Calculated properties

r²SCAN on HSE06 geometries gives a pair made of oxygen-site fluorine and hafnium-site titanium in m-hafnia (charge -1, spin 1, on the O site with 3 Hf at a mean 2.08 Å, about C1 symmetry, nucleus: O with 3 Hf at 2.10 to 2.19 Å and 1 Ti at 2.23 Å, 2.23 Å from the atom with the most spin) (remark: in a test radical the isotropic part was over 25% off the all-electron value) a ¹⁷O A_iso of -0.31 MHz and a ¹⁷O anisotropic HFCC A_aniso (A∥ = A_iso + 2A_aniso) of -1.14 MHz. r²SCAN+rVV10 predicts that the band of the bend of OH bonded to Si and Ta (mixed with the Si-O stretch of OH bonded to Si and Ta; motion of the slab's own bonds; one mode per cell) at the reacting site before the step Ta-O-H* + HfCl4 → Ta-O-HfCl3* + HCl (earlier: TaCl5 binds at O-H and loses Cl as HCl, then H2O replaces the grafted group's Cl with OH, releasing HCl (four times)) on SiO2(101) (α-cristobalite, 4.9 single silanols/nm²) (supercell cross-section 1.6 nm²) (remark: not checked against measurements) has an integrated IR absorption intensity per cell, polarised along the surface normal of 0.0 km/mol. r2SCAN predicts that oxygen vacancy (V_O) close to the interface between amorphous La2O3 and amorphous SiO2 (site in the amorphous SiO2 film, 1.6 Å off interface 1, CN = 2 (Si), electron chemical potential at the a-La2O3 VBM, with respect to O2 molecules) (remark: one site in one model; not checked against measurements) has an E_f (q = 0) of 5.65 eV. r2SCAN gives a pair made of aluminum-site calcium and oxygen-site fluorine in sapphire (aluminum oxide) (lowest-energy configuration for each charge state) (remark: not checked against measurements) a lowest principal elastic dipole moment at charge 0 (positive sign: defect expands the lattice) of 14.8 eV, a second-largest principal component of the elastic dipole tensor for charge state 0 (positive if the defect expands the lattice) of 20.9 eV and a largest principal value of the elastic dipole tensor in charge state 0 (positive for lattice expansion) of 24.8 eV.